Calculated properties

compound	system	functional	remark	lower limit of log10 of the uptake-rate ratio Ru(0001)/SiO2 at 150 °C	lower limit of log10 of the uptake-rate ratio Ru(0001)/SiO2 at 250 °C	upper limit of log10 of the uptake rate on Ru(0001) over that on SiO2 at 150 °C	upper limit of log10 of the uptake rate on Ru(0001) over that on SiO2 at 250 °C
bare Ru(0001) versus amorphous SiO2 with 4.1 OH per nm²	initial uptake of (1,3-cyclohexadiene)(p-cymene)ruthenium after the inhibitor (dimethylamino)trimethylsilane (100 Pa; a layer with a one-molecule gap in each cell wherever it stays), precursor at 10 Pa	transition-state theory on optB88-vdW//r²SCAN+rVV10 (no better than guessing on published processes)	r2SCAN+rVV10 missed its lab check on sticking probabilities; first steps on ideal surfaces, not a film's selectivity; one patch of a glass that a learned potential made; the limits are for a further step that takes 1 s or no time; the slab has a lower form; this approach missed its lab check on selectivity; uptake on Ru(0001) may be too high; uptake on SiO2 is rough	8.3	4.7	16.9	17.5